DFT results

1. an α-In2Se3-type monolayer of In2S3, at -4% biaxial strain, uniform polarization reversal at fixed lattice, at the transition state: r2SCAN+rVV10 (remark: not checked against measurements) closest In–S contact around 4-coordinate In 2.38 Å, longest In–S contact around In in 4-fold coordination 2.49 Å, closest In–S contact around 6-coordinate In 2.49 Å, longest In–S contact around In in 6-fold coordination 2.80 Å